Simulation summary

We ran DFT (r2SCAN) on MoMn4SiC in Cmc21 and found that its cell volume per atom is 11.6 Å3/atom.

When La4RhIrSe2 in P2/m is calculated with r²SCAN+rVV10, the ħω_p (intraband, unscreened) is 3.56 eV, the lowest principal unscreened plasma frequency is 3.47 eV, the energy of the lowest-lying plasmon is 11.05 eV, the solar absorptance αs (opaque) is 62 %, the visible transmittance T_vis at a film thickness of 10 nm is 39 % and the energy width ΔE of the hyperbolic window is 0.00 eV.

When Ti10BBi6 in P-31m is calculated with DFT (r2SCAN), the average Bader volume per Ti atom is 12.9 Å3, the average Bader volume per B atom is 16.3 Å3 and the average Bader volume per Bi atom is 30.4 Å3.

When WIrZn in P4/nmm is calculated with DFT (r2SCAN), the plasma energy ħω_p is 5.02 eV, the rms Fermi velocity ⟨v_F²⟩^(1/2) is 6.79 ×10⁵ m/s, the bulk resistivity × electron mean free path is 13.7 ×10⁻¹⁶ Ω m², the ωp,min is 3.65 eV, the highest plasma frequency ωp in any direction is 5.58 eV and the ρλ along the most favorable axis is 11.0 ×10⁻¹⁶ Ω m².

When Rb2Mg2BiSb in P4mm is calculated with r²SCAN+rVV10, the average electron effective mass is 0.14 m_e.

We ran r²SCAN+rVV10 on C16H13N3O6S in P-1 and found that its dNN(H–N) is 1.03 Å, its dNN(C–H) is 1.08 Å, its dNN(C–O) is 1.21 Å, its dNN(O–N) is 1.23 Å, its first-neighbor distance r(C–C) is 1.38 Å and its dNN(C–N) is 1.39 Å.

We ran DFT (r2SCAN) on Hf3TaSb in C2/m and found that its D(EF) with spin-orbit interaction is 0.74 per eV per atom.

We ran hybrid DFT (HSE06) on Ba4CaCu2Cr4F28 in C2 and found that its maximum magnitude of the atomic-sphere moment μ(Cr) is 2.41 Bohr magnetons and its maximum magnitude of the atomic-sphere moment μ(Cu) is 0.82 Bohr magnetons.

We ran DFT (r2SCAN) on Mg5Pt2AgIn2 in P4/mbm and found that its σ_abs/V for a small spherical nanoparticle in water at λ = 400–700 nm is 15 μm²/μm³ and its σ_abs/V for a small spherical nanoparticle in water at λ = 700–1350 nm is 2.0 μm²/μm³.

We ran r²SCAN+rVV10 on HgGa4Sb4Te in R3m and found that its elastic tensor component C11 is 95.2 GPa, its elastic tensor component C12 is 31.6 GPa, its elastic tensor component C13 is 28.5 GPa, its elastic tensor component C33 is 110 GPa, its elastic tensor component C44 is 25.2 GPa and its elastic tensor component C14 is -8.2 GPa.

We ran DFT (r2SCAN) on CuScSnSeS2 in Cmcm and found that its cell volume per atom is 20.6 Å3/atom.

We ran DFT (r2SCAN) on SrZn2Al6 in P4/mmm and found that its first-neighbor distance r(Zn–Zn) is 2.61 Å, its dNN(Zn–Al) is 2.63 Å, its first-neighbor distance r(Al–Al) is 2.85 Å and its dNN(Sr–Zn) is 3.18 Å.

When CoTi4Te8 in C2/m is calculated with r²SCAN+rVV10, the site-projected magnetic moment of Co is 1.74 Bohr magnetons.

We ran DFT (r2SCAN) on PdAg4Sn in C2/m and found that its bulk resistivity times mean free path along the axis where the product is largest is 13.2 ×10⁻¹⁶ Ω m².

When La4CoO8 in C2/c is calculated with r²SCAN+U shifted to the HSE06 gap, the static refractive index n(0) is 2.24, the electronic contribution to the dielectric constant is 5.01, the index of refraction at 589 nm is 2.35, the double refraction at long wavelengths is 0.066, the double refraction for 589 nm light is 0.084 and the direct absorption edge (α = 1 μm⁻¹) is 2.91 eV.

When LiRh2Be2 in P4/mbm is calculated with DFT (r2SCAN), the energy width ΔE of the hyperbolic window is 0.00 eV and the average interband contribution to Im(ε) in the 800–2500 nm range is 25.

When FeSc2PuO8 in Cmmm is calculated with r²SCAN+U, the highest spin moment in any atom-centred sphere is 3.93 Bohr magnetons.

We ran r²SCAN+rVV10 on Cs2KSmCl6 in Fm-3m and found that its dNN(Sm–Cl) is 2.67 Å, its dNN(K–Cl) is 2.92 Å and its dNN(Cs–Cl) is 3.96 Å.

When Cs4AuI2Cl in P2/m is calculated with r²SCAN+rVV10, the theoretical band-gap energy is 3.62 eV.

We ran DFT (r2SCAN) on Ti4ZnBi in Cmmm and found that its plasma energy ħω_p is 3.15 eV, its rms Fermi velocity ⟨v_F²⟩^(1/2) is 3.69 ×10⁵ m/s, its bulk resistivity × electron mean free path is 19.2 ×10⁻¹⁶ Ω m², its ωp,min is 2.45 eV, its highest plasma frequency ωp in any direction is 3.52 eV and its ρλ along the most favorable axis is 15.3 ×10⁻¹⁶ Ω m².

When Sr2RhInN in P4/mmm is calculated with DFT (r2SCAN), the energy width ΔE of the hyperbolic window is 0.00 eV and the average interband contribution to Im(ε) in the 800–2500 nm range is 25.

When Zr8N7 in C2/m is calculated with DFT (r2SCAN), the ε′(633 nm) is -16 and the ε2 at 633 nm is 15.

We ran DFT (r2SCAN) on YHfFe4 in F-43m and found that its size of the spin moment per yttrium atom with spin-orbit interaction included is 0.48 Bohr magnetons, its size of the spin moment per hafnium atom with spin-orbit interaction included is 0.83 Bohr magnetons, its size of the spin moment per iron atom with spin-orbit interaction included is 2.52 Bohr magnetons and its total ms (with SOC) is 7.05 μB per formula unit.

We ran r²SCAN+rVV10 on Rb4CdPu3S8 in R-3m and found that its magnetic moment is 0.88 μ_B/atom.